Q: What does HSE06 on r2SCAN geometries give for an In atom (neighbours O at 2.04, 2.09, 2.12 and 2.23 Å; nearest metal Ga at 2.95 Å; 2.37 Å from the defect) at an O vacancy (charge +1; the missing O was bonded to 1 In, 1 Ga and 1 Zn; nearest metals Ga at 1.7 Å, Zn at 2.1 Å, In at 2.4 Å, Zn at 3.0 Å and Ga at 3.5 Å) in InGaZnO4 in the amorphous phase (remark: not checked against measurements; a learned potential made the glass; this method's Ga and In couplings were 30 to 70% too small in two measured radicals; the isotropic part lacks core polarization; this form is never the stable one in HSE06)?
A: The Fermi contact term for ¹¹⁵In is 193 MHz, the ¹¹⁵In hyperfine coupling tensor principal component (smallest in magnitude) is 176 MHz, the middle eigenvalue of the In-115 hyperfine matrix (ordered by magnitude) is 180 MHz and the A_max(¹¹⁵In) (hyperfine principal value of largest magnitude) is 224 MHz.